HSE predicts that antimony at the tin position (Sb<sub>Sn</sub>) in BaO<sub>3</sub>Sn<sub>2</sub> in C2/c (remark: further charges may be stable) has a transition level above valence band (+1/0) of 1.33 eV and a transition level below conduction band (+1/0) of 0.39 eV.
r²SCAN gives the (1 1 0) facet of PdO<sub>2</sub> (palladium dioxide) in Pnnm (outermost layer O, subsurface O and 2 Pd) a work function of 7.52 eV.
r²SCAN predicts that Y in dilute solid solution in full-Heusler AlCo<sub>2</sub>Fe (remark: it replaces Fe) has a heat of solution at saturation of 2.00 eV, a change of volume of 13.2 Å³ per solute atom and a solute moment of -0.2 μB.
r²SCAN+rVV10 with HSE06 band edges gives tantalum at the hafnium position (Ta<sub>Hf</sub>) in CdI2-type hafnium diselenide a unpaired electrons (charge +1) of 0.00, a unpaired electrons (charge 0) of 1 and a unpaired electrons (charge -1) of 2.
r²SCAN with HSE06 band edges gives nitrogen at the silicon position (N<sub>Si</sub>) in Ca<sub>3</sub>OSi in Imma (in the growth that favours it most) a formation energy with Fermi level in mid gap of 2.39 eV.
r²SCAN predicts that the (11-20) facet of AgLa<sub>3</sub>S<sub>7</sub>Sn in P6<sub>3</sub> (outermost layer a half-occupied layer of Ag<sub>2</sub>Sn<sub>2</sub>S<sub>2</sub>, subsurface 2 S) has an outer atoms move out from slab middle (Ag) of -0.13 Å, an outer atoms move out from slab middle (S) of -0.22 Å and an outer atoms move out from slab middle (Sn) of -0.82 Å.
HSE gives the scandium-zirconium pair (Sc<sub>Hf</sub>–Zr<sub>Hf</sub>) in m-hafnium oxide a transition level above valence band (+1/0) of 0.27 eV, a transition level below conduction band (+1/0) of 5.42 eV, a transition level above valence band (0/-1) of 0.54 eV and a transition level below conduction band (0/-1) of 5.15 eV.
r²SCAN with HSE06 band edges predicts that a sulfur-site vacancy (V<sub>S</sub>) in chalcopyrite silver gallium sulfide (in the growth that favours it most) has a formation energy with Fermi level at valence band top (charge +2) of 0.23 eV, a formation energy with Fermi level at valence band top (charge 0) of 1.58 eV, a formation energy with Fermi level at valence band top (charge -1) of 3.31 eV and a formation energy with Fermi level at valence band top (charge -2) of 5.50 eV.
r²SCAN with HSE06 band edges predicts that an oxygen-site vacancy (V<sub>O</sub>) in GeO<sub>4</sub>Sn in I4<sub>1</sub>md (site 8b at 0 0.19 0.73) has a unpaired electrons (charge +2) of 0.00, a unpaired electrons (charge +1) of 1 and a unpaired electrons (charge 0) of 0.00.
r²SCAN with HSE06 band edges gives a boron-on-aluminum antisite defect (B<sub>Al</sub>) in AlB<sub>3</sub>Ba<sub>3</sub>O<sub>9</sub> in R-3 (site 3a at 0 0 0) (remark: further charges may be stable) a zero phonon line (hole capture at charge -1) of 5.25 eV, a relaxation energy (hole capture at charge -1) of 1.77 eV, a mean phonon energy (hole capture at charge -1) of 98 meV, a lower bound on the Huang Rhys factor (hole capture at charge -1) of 18.0, a classical barrier to nonradiative capture (hole capture at charge -1) of 1.72 eV and an emission peak if radiative (hole capture at charge -1) of 3.48 eV.
HSE predicts that the (0 0 1) facet of Ba<sub>2</sub>MoO<sub>6</sub>Y in P-1 (outermost layer O, subsurface 2 Ba, from the bulk band edges) has an ionization potential of 2.47 eV.
r²SCAN+U predicts that CaFe<sub>2</sub>LaO<sub>6</sub> in Pmn2<sub>1</sub> has a site moments (Fe) of 3.76 μB.
r²SCAN+rVV10 with HSE06 band edges predicts that a tellurium-site vacancy (V<sub>Te</sub>) in GeSnTe<sub>2</sub> in R3m (site 3a at 0 0 0.78) (remark: further charges may be stable) has a unpaired electrons (charge +1) of 1 and a unpaired electrons (charge 0) of 0.00.
r²SCAN gives the (1 1 0) facet of Heusler Co<sub>2</sub>SnZr (outermost layer Co2SnZr, subsurface Co2SnZr) a work function of 4.12 eV.
HSE gives Ga<sub>2</sub>InTe<sub>3</sub> in C2/m a calculated layer band gap of 2.01 eV.
r²SCAN predicts that Al<sub>2</sub>InP<sub>3</sub> in Cc has a formation energy of -0.62 eV per atom.
r²SCAN predicts that the fluorine-phosphorus pair (F<sub>N</sub>–P<sub>N</sub>) in wurtzite gallium nitride in P6<sub>3</sub>mc has a binding energy (positive if they attract) (F_N(+2) + P_N(0) → F_N–P_N(+2)) of 0.10 eV and a binding energy (positive if they attract) (F_N(0) + P_N(0) → F_N–P_N(0)) of 0.90 eV.
HSE gives zirconium at the scandium position (Zr<sub>Sc</sub>) in scheelite-type scandium vanadate in I4<sub>1</sub>/a (remark: further charges may be stable) a transition level above valence band (+1/0) of 2.80 eV and a transition level below conduction band (+1/0) of 1.17 eV.
r²SCAN+U gives a substitutionally disordered alloy of CaV<sub>1.75</sub>Al<sub>0.25</sub>O<sub>4</sub> in P2<sub>1</sub>/c a mean sizes of spin moments in atomic spheres (V) of 1.50 μB.
r²SCAN with HSE06 band edges gives interstitial arsenic (As<sub>i</sub>) in As<sub>4</sub>GeNa<sub>8</sub> in Fd-3m a unpaired electrons (charge +1) of 0.00 and a unpaired electrons (charge 0) of 1.
r²SCAN predicts that the (1 1 1) facet of Fe<sub>2</sub>PtRh in P4/mmm (outermost layer Fe2PtRh, subsurface Fe2PtRh) has a work function of 4.83 eV.
r²SCAN with HSE06 band edges predicts that beryllium at the boron position (Be<sub>B</sub>) in B<sub>10</sub>O<sub>21</sub>Pb<sub>6</sub> in P-1 (site 2i at 0.44 0.57 0.8, in the growth that favours it most) (remark: further charges may be stable) has a formation energy with Fermi level at valence band top (charge +1) of 2.06 eV, a formation energy with Fermi level at valence band top (charge 0) of 1.28 eV and a formation energy with Fermi level at valence band top (charge -1) of 2.22 eV.
HSE gives a sulfur-site vacancy (V<sub>S</sub>) in BPS<sub>4</sub> (boron thiophosphate) in I222 (remark: further charges may be stable) a transition level above valence band (+1/0) of 0.13 eV and a transition level below conduction band (+1/0) of 2.95 eV.
r²SCAN+rVV10 with HSE06 band edges gives a beryllium-site vacancy (V<sub>Be</sub>) in BeCd<sub>3</sub>Te<sub>4</sub> in P-43m (in the growth that favours it most) (remark: further charges may be stable) a formation energy with Fermi level at valence band top (charge -2) of 2.52 eV.